DFT results

formula	system	functional	remark	result
amorphous SiO₂ structure of typical density obtained via bond-switching moves	reaction Si-O + HCl → Si-Cl + H-O of one molecule with one Si-O bond, at one 1.64 Å bond picked for a low transition state, with the attacked Si bonded to 4 O, and the leaving O to 2 Si at an angle of 113° to the bond	r2SCAN on r2SCAN+rVV10 geometries	barely checked against measurements; the glass is a bond-switching model; probably about 0.2 eV too low, to judge by coupled cluster on molecules	transition-state energy (relative to the free gas and the empty glass) 0.97 eV; activation barrier (from the molecule's lowest state beside the bond) 1.03 eV
TeO₂ with an amorphous structure	reaction Te-O + HF → Te-F + H-O of one molecule with one Te-O bond, lowest found in a search over such bonds	r2SCAN+rVV10	barely checked against measurements; a learned potential made the glass; probably about 0.2 eV too low, to judge by coupled cluster on molecules; the molecule may have easier ways to react	transition-state energy (relative to the free gas and the empty glass) -0.26 eV
a-C:H with a hydrogen content of 36 at.% (simulation cell C₉₆H₅₄)	reaction C=C + NH3 → C(NH2)-CH of one molecule with one C=C bond, lowest found in a search over such bonds	r2SCAN+rVV10	barely checked against measurements; the glass is a bond-switching model; probably about 0.2 eV too low, to judge by coupled cluster on molecules	transition-state energy (relative to the free gas and the empty glass) 1.61 eV
amorphous hydrogenated silicon with 10 at.% hydrogen content (simulated as H₁₂Si₁₀₈)	reaction Si-H + HCl → Si-Cl + H2 of one molecule with one Si-H bond, at one 1.5 Å bond picked as typical, with the attacked Si bonded to H at 1.50, Si at 2.33, Si at 2.35 and Si at 2.48 Å, and the leaving H to 1 Si	PBE0-D3(BJ) on r2SCAN+rVV10 geometries	barely checked against measurements; a learned potential made the glass; some cells of the glass have a lower form; probably about 0.2 eV too low, to judge by coupled cluster on molecules	transition-state energy (relative to the free gas and the empty glass) 0.93 eV
Cl-terminated Si(100)-(2×1), one Cl per dimer atom	etch step (*Si)2SnCl2 + Cl(g) → (*Si)SnCl3 + *Si• (Cl• breaking the Sn-Si back bond, from the Sn side; once the site has reacted with 1 Cl2; Sn in place of the reacting Si atom), 1.18 nm² cell	HSE06-D3(BJ)//r2SCAN+rVV10	this method missed its lab check on barriers; a structure isn't fully relaxed; includes the strain of a crowded layer; its electronic state is in doubt; semilocal DFT tends to lower or remove radicals' barriers; without the halogen atom's spin-orbit coupling	transition-state energy (relative to the separated reactants) -0.23 eV
amorphous SiOCN with 11 at.% H (Si₄₀O₄₀N₁₈C₁₀H₁₄ model)	reaction Si-N + HBr → Si-Br + H-N of one molecule with one Si-N bond, at one 1.78 Å bond picked as typical, with the attacked Si bonded to 1 O, 2 N and 1 C, and the leaving N to 3 Si at angles of 109° and 126° to the bond	PBE0-D3(BJ) on r2SCAN+rVV10 geometries	barely checked against measurements; the glass is a bond-switching model; probably about 0.2 eV too low, to judge by coupled cluster on molecules; the attacked bond doesn't fully break	transition-state energy (relative to the free gas and the empty glass) 1.33 eV; activation barrier (from the molecule's lowest state beside the bond) 1.96 eV
hydrogenated amorphous silicon carbide (SiC:H) with 42% H (modelled as Si40C44H60)	reaction Si-C + HBr → Si-Br + H-C of one molecule with one Si-C bond, at one 1.88 Å bond picked as typical, with the attacked Si bonded to 3 C and 1 Si, and the leaving C to 2 H and 2 Si at angles of 101°, 113° and 116° to the bond	r2SCAN on r2SCAN+rVV10 geometries	barely checked against measurements; the glass is a bond-switching model; other bonds change too; probably about 0.2 eV too low, to judge by coupled cluster on molecules; a higher saddle may lie on the way	transition-state energy (relative to the free gas and the empty glass) 2.51 eV; activation barrier (from the molecule's lowest state beside the bond) 0.49 eV
Ge(110), with one H on each top Ge atom	etch step (*Ge)(*GeH)2GeI + I(g) → (*GeH)2GeI2 + *Ge• (I• breaking the Ge-Ge back bond), 1.36 nm² cell	r2SCAN+rVV10	this method missed its lab check on barriers; semilocal DFT tends to lower or remove radicals' barriers; without the halogen atom's spin-orbit coupling	transition-state energy (relative to the separated reactants) -0.15 eV
silicon-rich hydrogenated amorphous silicon nitride (SiN:H) with 13% H (modelled as Si52N56H16)	reaction Si-H + HBr → Si-Br + H2 of one molecule with one Si-H bond, at one 1.5 Å bond picked for a low transition state and for a low product, with the attacked Si bonded to 1 H, 2 N and 1 Si, and the leaving H to 1 Si	r2SCAN+rVV10	barely checked against measurements; the glass is a bond-switching model; probably about 0.2 eV too low, to judge by coupled cluster on molecules	transition-state energy (relative to the free gas and the empty glass) -0.03 eV; activation barrier (from the molecule's lowest state beside the bond) 0.30 eV
amorphous SnO2	reaction Sn-O + CH3OH → Sn-OCH3 + H-O of one molecule with one Sn-O bond, lowest found in a search over such bonds	rev-vdW-DF2 on r2SCAN+rVV10 geometries	barely checked against measurements; a learned potential made the glass; probably about 0.2 eV too low, to judge by coupled cluster on molecules; the search is unsure in glasses with a metal; the molecule may have easier ways to react; the attacked bond doesn't fully break	transition-state energy (relative to the free gas and the empty glass) 1.33 eV
hydroxylated m-HfO₂(1̄11) surface bearing 2.3 terminal and 2.3 bridging OH plus 2.3 H₂O per nm²	reaction O-H* + AlMe2(OiPr) → O-AlMe(OiPr)* + CH4 (first ligand exchange), 1.31 nm² cell	ωB97M-V//r2SCAN+rVV10	r2SCAN+rVV10 missed its lab check on barriers	transition-state energy (relative to the separated reactants) -1.73 eV; reverse barrier (from the adsorbed products) 2.58 eV
HfSiO₄ with an amorphous structure	reaction Si-O + H2S → Si-SH + H-O of one molecule with one Si-O bond, mean over 2 typical bonds	r2SCAN on r2SCAN+rVV10 geometries	barely checked against measurements; a learned potential made the glass; probably about 0.2 eV too low, to judge by coupled cluster on molecules; the search is unsure in glasses with a metal; the molecule may have easier ways to react; at some sites a higher saddle may lie on the way	transition-state energy (relative to the free gas and the empty glass) 2.66 eV; activation barrier (from the molecule's lowest state beside the bond) 2.24 eV
porous OSG (SiCOH) with CH3/Si = 2/3 (Si₂₇C₁₈O₄₅H₅₄ cell)	reaction Si-CH3 + HBr → Si-Br + CH4 of one molecule with one Si-CH3 bond, at one 1.84 Å bond picked for a low product, with the attacked Si bonded to 3 O and 1 C, and the leaving C to 3 H and 1 Si at angles of 110°, 111° and 111° to the bond	r2SCAN on r2SCAN+rVV10 geometries	barely checked against measurements; the glass is a bond-switching model; probably about 0.2 eV too low, to judge by coupled cluster on molecules	transition-state energy (relative to the free gas and the empty glass) 1.67 eV; activation barrier (from the molecule's lowest state beside the bond) 1.73 eV
Hf₂Si₂O₅N₂ with an amorphous structure	reaction Si-O + NH3 → Si-NH2 + H-O of one molecule with one Si-O bond, at one 1.6 Å bond picked as typical, with the attacked Si bonded to 2 O and 2 N, and the leaving O to 1 Si and 2 Hf at angles of 94° and 154° to the bond	PBE0-D3(BJ) on r2SCAN+rVV10 geometries	barely checked against measurements; a learned potential made the glass; other bonds change too; probably about 0.2 eV too low, to judge by coupled cluster on molecules; the search is unsure in glasses with a metal; the highest of 3 saddles; a higher saddle may lie on the way	transition-state energy (relative to the free gas and the empty glass) 2.26 eV
amorphous hydrogenated silicon carbonitride (a-SiCN:H) containing 21 at.% hydrogen (Si₄₆N₃₂C₂₆H₂₈ model)	reaction Si-H + HBr → Si-Br + H2 of one molecule with one Si-H bond, at one 1.49 Å bond picked for a low product, with the attacked Si bonded to 1 H, 2 N and 1 C, and the leaving H to 1 Si	PBE0-D3(BJ) on r2SCAN+rVV10 geometries	barely checked against measurements; the glass is a bond-switching model; this glass's gap and easiest reactions may be those of defects; probably about 0.2 eV too low, to judge by coupled cluster on molecules	transition-state energy (relative to the free gas and the empty glass) 0.96 eV; activation barrier (from the molecule's lowest state beside the bond) 1.21 eV
GeSe with an amorphous structure	reaction Ge-Se + H2 → Ge-H + H-Se of one molecule with one Ge-Se bond, mean over 3 typical bonds	r2SCAN+rVV10	barely checked against measurements; a learned potential made the glass; probably about 0.2 eV too low, to judge by coupled cluster on molecules; many such bonds gave no path; at some sites the attacked bond doesn't fully break; at some sites it includes a lasting rearrangement of the glass	transition-state energy (relative to the free gas and the empty glass) 1.86 eV